Computed values

* monoclinic AuIrO₄ (C2/m): r2SCAN+rVV10 (remark: the magnetic order is undecided) magnetization M 0.06 μB per atom